Within r2SCAN meta-GGA, CrSc2C2 (space group C2/m) is found to have a DOS near E_F (about ±0.4 eV) of 0.556 states/eV per atom. Within r2SCAN+D3(BJ), a sulfur-on-oxygen substitution (SO) in BiOsBa2O6 (space group R-3) (1 of 18 replaced) (remark: not the ground state; doubtful: it includes the strain energy of another functional's geometry) is found to have a substitutional energy of 2.4 eV.